When AuLaO2 (P63/mmc, hexagonal) is calculated with DFT-HSE06, the theoretical smallest direct gap is 1.836 eV.
We ran DFT-HSE06 on RbClF (I4/mmm, tetragonal) (keeping the KClF lattice) and found that its theoretical smallest direct gap is 4.891 eV.
We ran DFT-HSE06 on In4PAsSb2 (Pmm2, orthorhombic) (at 1.5 GPa) and found that its theoretical smallest direct gap is 0.458 eV.
When MgVAsO2F8 (Cm, monoclinic) (keeping the MgNbVO2F8 lattice) is calculated with r2SCAN+D3(BJ), the theoretical smallest direct gap is 2.332 eV.
We ran DFT-HSE06 on stannite CuMn2InSe4 (biaxial ε∥ = -2.25%, (001) plane) and found that its theoretical smallest direct gap is 1.901 eV, its largest spin moment on one atom is 4.497 μB, its energy relative to the unstrained cell is 4.321 meV/atom and its mean in-plane stress, positive in tension is -1.242 GPa.
We ran HSE12s on YNbSe4 (I41/a) and found that its theoretical smallest direct gap is 1.096 eV.
When Ag2CaSnCl6 (R3, rhombohedral) is calculated with DFT-HSE06, the theoretical smallest direct gap is 4.538 eV, the shear modulus (Hill average) is 6.95 GPa, the Young's modulus (Hill average) is 19.26 GPa, the elastic constant C11 is 38.56 GPa, the elastic constant C12 is 23.95 GPa and the elastic constant C13 is 23.67 GPa.
When Pt2S2ClF3 (P1, triclinic) is calculated with DFT-HSE06, the theoretical smallest direct gap is 3.181 eV.
When wurtzite CdS (P63mc, hexagonal) (under +0.75% shear between [0001] and [1-100]) is calculated with DSH, the theoretical smallest direct gap is 2.582 eV. When unstrained CdS (wurtzite, P63mc) is measured, the band gap is 2.45 eV (direct).
We ran DD-r2SCANH on FrKI2 (R-3m, rhombohedral) (biaxial ε∥ = -1.5%, (0001) plane) and found that its theoretical smallest direct gap is 6.161 eV.
When 1T-SnS2 (under +1.5% shear between [0001] and [11-20]) is calculated with r2SCAN+D3(BJ), the theoretical smallest direct gap is 2.242 eV. In experiments on unstrained SnS2 (CdI2 type, P-3m1), the smallest direct gap is 2.88 eV (single crystal, forbidden direct transitions, optical absorption).
When MgCdPb2N4 (I-4, tetragonal) is calculated with HSEsol+SOC, the theoretical smallest direct gap is 0.169 eV.